Calculated properties

Q: What does PBE give for InGaP2 (P4/mmm, #123)?
A: The formation enthalpy is 0.19 eV/atom.